DFT results

Q: What does r²SCAN give for LaAuSi3 [I4mm]?
A: The calculated bandgap energy is 0.00 eV.

Task: estimate the r²SCAN result for LaTaNbIr$_2$ [I$\bar{4}$m2, #119].
Answer: interband ε$_2$ at 3 eV 11 and interband ε$_2$ at 5 eV 13

Task: estimate the r²SCAN result for Y6ScIn3 [P21/m].
Answer: mean atomic volume 28.7 Å³ per atom

Task: estimate the r²SCAN result for Ti$_4$InC$_2$Se [P$\bar{6}$m2, #187].
Answer: mean ε2 over 800–2500 nm (interband only, no Drude term) 36

Q: What does r²SCAN give for MoRh$_6$Pt$_2$ [C2/m, #12]?
A: The plasma energy ħω_p is 4.57 eV, the RMS Fermi velocity is 3.38 ×10⁵ m/s, the product of resistivity and mean free path is 8.96 ×10⁻¹⁶ Ω m², the ω$_p$,min is 4.44 eV, the maximum Drude plasma frequency is 4.72 eV and the ρ × λ (best axis) is 8.45 ×10⁻¹⁶ Ω m².

Task: estimate the r²SCAN result for BaLaIn2 [P4/mmm].
Answer: interband ε$_2$ at 0.5 eV 24, interband ε$_2$ at 0.75 eV 20, interband ε$_2$ at 1 eV 25, interband ε$_2$ at 1.25 eV 28, interband ε$_2$ at 1.5 eV 30 and interband ε$_2$ at 2 eV 19

Task: estimate the r²SCAN result for LaNi$_3$PdB [P6/mmm, #191].
Answer: (ρλ)_max (worst transport axis) 28.9 ×10⁻¹⁶ Ω m²

Q: What does r2SCAN+rVV10 give for KNaMgCl$_4$ [P2$_1$/m, #11]?
A: The hole effective mass along [010] is 0.80 m_0.

Q: What does r²SCAN give for Ba4GaAl3 [Pmm2]?
A: The nearest-neighbour bond length d(Ga–Al) is 2.62 Å, the closest Al–Al contact distance is 2.65 Å, the nearest-neighbour bond length d(Ba–Al) is 3.52 Å and the nearest-neighbour bond length d(Ba–Ga) is 3.54 Å.

Task: estimate the r²SCAN result for Li$_2$Rh$_2$GeO$_6$ [C2/m, #12].
Answer: electron DOS mass m$_{de}$ 4.1 m_0, CB effective density of states at 300 K 2.1e+20 cm⁻³, splitting between the lowest and second-lowest conduction bands 0.29 eV, effective hole mass 3.9 m_0, DOS effective mass m*$_{DOS}$ (holes) 6.3 m_0 and 300 K effective density of valence-band states N$_V$ 4e+20 cm⁻³

Task: estimate the r²SCAN result for MgIr$_4$Ge$_6$ [I$\bar{4}$2m, #121].
Answer: Fermi-level DOS projected onto Ir 5d orbitals (per eV per Ir atom) 0.12, Fermi-level DOS projected onto Ge 4s orbitals (per eV per Ge atom) 0.017 and Fermi-level DOS projected onto Ge 4p orbitals (per eV per Ge atom) 0.11

Q: What does r2SCAN+U give for LiFeAlF$_6$ [P4$_2$nm, #102]?
A: The magnetisation μ$_{0M}$ is 0.49 T.

Q: What does r²SCAN give for SrCo$_4$Ge$_6$ [I$\bar{4}$2m, #121]?
A: The DOS(E$_F$) is 0.37 per eV per atom.

Task: estimate the r²SCAN result for ScTiGe [I4/mmm, #139].
Answer: L* 75, redness (a*) -3, b* 1 and colour coordinate C* (CIELAB) 3

Task: estimate the r²SCAN result for Cs$_2$TlRhF$_6$ [Fm$\bar{3}$m, #225].
Answer: number of electrons in occupied 4d states per Rh atom 7.1, rhodium 4d band centre (filled states only, valence band top at zero) -1.64 eV, number of electrons in occupied 2p states per F atom 5.6 and fluorine 2p band centre (filled states only, valence band top at zero) -4.01 eV

Q: What does r²SCAN give for Cs3AgF6 [I4/mmm]?
A: The nearest-neighbour bond length d(Ag–F) is 1.92 Å and the nearest-neighbour bond length d(Cs–F) is 2.90 Å.

Q: What does r²SCAN give for Sc$_3$TiNi$_4$ [P4/mmm, #123]?
A: The elastic constant C$_{11}$ is 193 GPa, the elastic constant C$_{12}$ is 100 GPa, the elastic constant C$_{13}$ is 88.0 GPa, the elastic constant C$_{33}$ is 205 GPa, the elastic constant C$_{44}$ is 49.1 GPa and the elastic constant C$_{66}$ is 53.1 GPa.

Task: estimate the r²SCAN result for Nb3Cu4Si4 [Immm].
Answer: absorption cross section per unit volume of a small sphere in water from 400 to 700 nm 9.8 μm²/μm³ and absorption cross section per unit volume of a small sphere in water from 700 to 1350 nm 4.5 μm²/μm³

Task: estimate the r²SCAN result for Ni$_3$Zn$_2$Ga [P$\bar{3}$m1, #164].
Answer: 450 nm reflectance 38 %, 550 nm reflectance 52 %, 633 nm reflectance 56 % and 650 nm reflectance 57 %

Q: What does r²SCAN give for La2ZnAl [P4/mmm]?
A: The (ρλ)_max (worst transport axis) is 17.1 ×10⁻¹⁶ Ω m².

Task: estimate the r²SCAN result for Pt$_2$Cu$_5$Al [Pbam, #55].
Answer: bare conduction-electron plasma energy E$_p$ 5.58 eV, minimum principal-axis bare plasma energy ħω_p,min 5.30 eV, ħω of the lowest plasmon 14.91 eV, plasmonic figure of merit −ε′/ε″ at 633 nm 0.69, solar-weighted absorptance of an optically thick sample 30 % and luminous transmittance of a 10 nm thick film 28 %

Task: estimate the r²SCAN result for ScCuSi$_2$ [Cmcm, #63].
Answer: average Sc Bader charge 1.54 e, average Cu Bader charge -0.28 e and average Si Bader charge -0.63 e

Q: What does r²SCAN give for Ti$_2$Pd$_9$Au [P4/mmm, #123]?
A: The DOS(E$_F$) is 0.47 per eV per atom.

Task: estimate the r²SCAN result for Mg$_3$Ni$_2$Pd [P4/mmm, #123].
Answer: absolute value of eQV_zz/h at the palladium nucleus 8.66 MHz and position of the highest-frequency peak in the palladium NQR spectrum 2.60 MHz

Q: What does r²SCAN give for Sc$_4$CoZn [C2/c, #15]?
A: The electric field gradient (EFG) V$_{zz}$ at cobalt nuclei is 6.61 ×10²¹ V/m², the Co-site field-gradient asymmetry parameter is 0.91, the absolute value of eQV_zz/h at the cobalt nucleus is 67.1 MHz, the position of the highest-frequency peak in the cobalt NQR spectrum is 13.1 MHz, the electric field gradient (EFG) V$_{zz}$ at zinc nuclei is -3.42 ×10²¹ V/m² and the Zn-site field-gradient asymmetry parameter is 0.46.

Task: estimate the r²SCAN result for Pb$_2$Al$_2$Si$_2$O$_9$ [Pbcn, #60].
Answer: average Bader volume of Pb 22.2 Å³, average Bader volume of Al 3.3 Å³, average Bader volume of Si 2.8 Å³ and average Bader volume of O 13.8 Å³

Q: What does r²SCAN give for Zr$_6$RuIr$_5$ [P2/m, #10]?
A: The L* is 78, the redness (a*) is 1, the b* is 8 and the colour coordinate C* (CIELAB) is 8.

Q: What does r2SCAN + SOC give for SrCa$_2$SbN [P4/mmm, #123]?
A: The split-off energy Δ$_{so}$ is 0.27 eV, the valence-band spin splitting is 0.00 meV, the linear-in-k valence-band spin-splitting parameter is 0.00 eV Å, the spin splitting of the conduction band is 0.00 meV and the linear spin-splitting coefficient of the conduction band is 0.00 eV Å.

Task: estimate the r²SCAN result for Yb2Ga [Pnma].
Answer: (ρλ)_max (worst transport axis) 36.4 ×10⁻¹⁶ Ω m²

Task: estimate the r²SCAN result for ZnSn [P6$_3$/mmc, #194].
Answer: number of electrons in occupied 3d states per Zn atom 9.9, Zn 3d-band center vs. E$_F$ (occupied states) -7.92 eV, number of electrons in occupied 5s states per Sn atom 1.8, Sn 5s-band center vs. E$_F$ (occupied states) -7.11 eV, number of electrons in occupied 5p states per Sn atom 3.0 and Sn 5p-band center vs. E$_F$ (occupied states) -3.13 eV

Task: estimate the r2SCAN+U+rVV10 result for Fe2CrBr8 [Cm].
Answer: nearest-neighbour bond length d(Fe–Br) 2.29 Å and nearest-neighbour bond length d(Cr–Br) 2.48 Å

Q: What does r²SCAN give for Nb$_2$Mo$_3$ [P4/mmm, #123]?
A: The average Nb Bader charge is 0.59 e and the average Mo Bader charge is -0.39 e.